DFT results

At the r2SCAN+rVV10 level, the reaction O-H* + Hf(MeCp)2Me(OMe) → O-Hf(MeCp)2(OMe)* + CH4 (first ligand exchange) on alpha-cristobalite SiO2 (101) surface, single silanol coverage 4.9 /nm² (1.63 nm² supercell) shows a transition-state Bader charge of the reacting O atom of -1.54 e, a transition-state Bader charge of the reacting H atom of 0.45 e, a transition-state Bader charge of the reacting Hf atom of 2.31 e and a transition-state Bader charge of the reacting C atom of -0.53 e. At the r2SCAN+rVV10 level, the reaction O-H* + Ti(NMe2)4 → O-Ti(NMe2)3* + HNMe2 (Ti(NMe2)4 = tetrakis(dimethylamido)titanium) at a full inhibitor layer of (dimethylamino)trimethylsilane (bound by SiMe3(NMe2) + H* → SiC3H9* + C2H7N; 3.4 per nm²), less one molecule per cell, on a-TiO2 with a surface OH coverage of 4.1 per nm² (surface cell area 1.46 nm²) (remark: one patch of a glass that a learned potential made) shows a transition-state Bader charge of the reacting O atom of -1.16 e, a transition-state Bader charge of the reacting H atom of 0.59 e, a transition-state Bader charge of the reacting Ti atom of 2.06 e and a transition-state Bader charge of the reacting N atom of -1.21 e. At the r2SCAN+rVV10 level, the reaction Mo(CO)6 → Mo(CO)5* + CO at a full inhibitor layer of trichloro(propyl)silane (bound by Si(nPr)Cl3 + H* → SiC3H7Cl2* + HCl; 2.7 per nm²) on a-Al2O3 with a surface OH coverage of 7.2 per nm² (surface cell area 1.11 nm²) (remark: one patch of a glass that a learned potential made; the slab has a lower form) shows a transition-state Bader charge of the reacting O atom of -1.42 e, a transition-state Bader charge of the reacting Mo atom of 1.47 e and a transition-state Bader charge of the reacting C atom of 1.11 e. According to r2SCAN+rVV10, the reaction O-H* + HfCl4 → O-HfCl3* + HCl at a full inhibitor layer of hexanethiol (bound by HexSH + OH* → C6H13S* + H2O; 4.2 per nm²), less one molecule per cell, on amorphous HfO2 with 6.7 OH per nm² (1.19 nm² cell) (remark: an unconfirmed saddle; one patch of a glass that a learned potential made) has a transition-state Bader charge of the reacting O atom of -1.35 e, a transition-state Bader charge of the reacting H atom of 0.59 e, a transition-state Bader charge of the reacting Hf atom of 2.41 e and a transition-state Bader charge of the reacting Cl atom of -0.66 e. At the r2SCAN+rVV10 level, the reaction O-H* + Ru(EtCp)2 → O-Ru(EtCp)* + EtCpH (Ru(EtCp)2 = bis(ethylcyclopentadienyl)ruthenium) at a full inhibitor layer of butanethiol (bound by BuSH + OH* → C4H9S* + H2O; 5.2 per nm²), less one molecule per cell, on a-InGaZnO4 with a surface OH coverage of 6.9 per nm² (surface cell area 1.16 nm²) (remark: a spectator ligand has slipped on or left its metal; one patch of a glass that a learned potential made; the reference layer relaxed to a lower form; the slab has a lower form) shows a transition-state Bader charge of the reacting O atom of -1.22 e, a transition-state Bader charge of the reacting H atom of 0.20 e, a transition-state Bader charge of the reacting Ru atom of 0.79 e and a transition-state Bader charge of the reacting C atom of -0.09 e. At the r2SCAN+rVV10 level, the reaction C5H13O2Si* + H* → C3H8 + C2H6O2Si* at a full inhibitor layer of trimethoxy(propyl)silane (bound by Si(nPr)(OMe)3 + H* → SiC5H13O2* + CH4O; 1.6 per nm²) on a-Ta2O5 with a surface OH coverage of 4.7 per nm² (surface cell area 1.27 nm²) (remark: one patch of a glass that a learned potential made; the slab has a lower form) shows a transition-state Bader charge of the reacting O atom of -1.10 e, a transition-state Bader charge of the reacting H atom of 0.42 e, a transition-state Bader charge of the reacting Si atom of 3.24 e and a transition-state Bader charge of the reacting C atom of -0.74 e. At the r2SCAN+rVV10 level, the reaction [C2F3O2]* + Ru(tmm)(CO)3 → [C2F3O2]Ru(tmm)(CO)2* + CO (Ru(tmm)(CO)3 = tricarbonyl(trimethylenemethane)ruthenium) at a full inhibitor layer of CF3COOH (bound by CF3COOH + NH2* → C2O2F3* + NH3; 3.4 per nm²), less one molecule per cell, on a-Si3N4 surface bearing 4.3 NH2 groups and 4.3 NH groups per nm² (surface cell area 1.16 nm²) (remark: an unconfirmed saddle; one patch of a glass that a learned potential made; the slab has a lower form) shows a transition-state Bader charge of the reacting O atom of -1.20 e, a transition-state Bader charge of the reacting Ru atom of 0.88 e and a transition-state Bader charge of the reacting C atom of 1.16 e. According to r2SCAN+rVV10, the reaction O-H* + MoO2Cl2 → O-MoO2Cl* + HCl at a full inhibitor layer of trimethoxy(propyl)silane (bound by Si(nPr)(OMe)3 + H* → SiC5H13O2* + CH4O; 2.3 per nm²), less one molecule per cell, on hydroxylated ZrO2(-111) in the monoclinic phase, with 4.5 bridging OH/nm² (surface cell area 1.33 nm²) (remark: an unconfirmed saddle) has a transition-state Bader charge of the reacting O atom of -1.19 e, a transition-state Bader charge of the reacting H atom of 0.61 e, a transition-state Bader charge of the reacting Mo atom of 2.65 e and a transition-state Bader charge of the reacting Cl atom of -0.70 e.